Computed values

B8P5Sb3 (space group Pm) by DFT (r2SCAN) (remark: doubtful) => mean electron mass 0.36 m_e
ZrTiLiIn (space group P4mm, #99) by DFT (PBEsol) (remark: doubtful) => mean Fermi velocity 2.242 10⁵ m/s
Ti<sub>2</sub>MoCr (space group Fm-3m, #225) by DFT (r2SCAN) (remark: not the ground state; doubtful: two programs disagree under PBEsol) => net moment 0.8 μB/atom
MoPdGa (space group P-6m2, #187) by DFT (r2SCAN) => density 10.08 g/cm³, mean distance to the nearest neighbour 2.587 Å, lattice constant a 4.326 Å, lattice constant c 2.766 Å, mean distance from the Mo site to its 14 nearest neighbours 2.842 Å